Formula  Symmetry  Theory  Result
Zr5TiN6  C2/m  DFT (PBEsol)  crystallographic density Dx 7.13 g/cc; energy above the convex hull of competing phases 35 meV per atom; density of states at the Fermi energy 0.34 per eV per atom
(11-1) C₆O₁₀N₁₀F₂ surface  P2₁/c, no. 14  r2SCAN+rVV10  surface formation energy 0.13 J/m^2
ZrRh₂Cu  P4/mmm, no. 123  DFT (r2SCAN)  compression modulus 200 GPa
Ba4SrHf5O15  R-3m  DFT (r2SCAN)  crystallographic density Dx 8.13 g/cc; energy above the convex hull of competing phases 9 meV per atom; cohesive energy Ec 7.02 eV per atom